Simulation summary

Task: estimate the r2SCAN result for SrPd$_{4}$In$_{6}$ intermetallic (I$\bar{4}$2m, #121).
Answer: Sr 4d partial density of states at the Fermi level per eV per Sr atom 0.54, Pd 4d partial density of states at the Fermi level per eV per Pd atom 0.19, In 5s partial density of states at the Fermi level per eV per In atom 0.069 and In 5p partial density of states at the Fermi level per eV per In atom 0.61